Simulation summary

a-InGaZnO<sub>4</sub> obtained at a quenching rate of 270 K ps⁻¹, hydroxyl's H at interstitial H (charge +1)
functional: HSE06 on r2SCAN geometries
remark: such values missed their lab check, which had only other elements; a learned potential made the glass; some sites include a lasting rearrangement of the glass
unsigned quadrupolar coupling C_Q of the ²H nucleus, average of 32 sites: 0.247 MHz
smallest absolute ²H quadrupole coupling constant C_Q among 32 sites: 0.129 MHz
highest absolute value of C_Q(²H) across 32 sites: 0.309 MHz
1σ spread in the magnitude of C_Q(²H) across 32 sites: 0.050 MHz
absolute ²H quadrupole coupling constant C_Q, averaged over the 6 sites where the attached O is coordinated by 2 In and 1 Zn: 0.254 MHz
absolute ²H quadrupole coupling constant C_Q, averaged over the 4 sites where the attached O is coordinated by 1 In and 1 Ga: 0.238 MHz